amorphous HfO2 with 6.7 OH per nm², reaction O-H* + Si3H8 → O-SiH(SiH3)2* + H2, 1.19 nm² cell, gas at 10 Pa by transition-state theory on HSE06-D3(BJ)//r2SCAN+rVV10 (remark: r2SCAN+rVV10 missed its lab check on sticking probabilities; one patch of a glass that a learned potential made) => log10 of the net rate per site in s⁻¹, ignoring competing reactions (150 °C) -2.7, log10 of the net rate per site in s⁻¹, ignoring competing reactions (250 °C) -2.6, log10 of the net rate per site in s⁻¹, ignoring competing reactions (350 °C) -2.4, log10 of the net rate per site in s⁻¹, ignoring competing reactions (450 °C) -2.3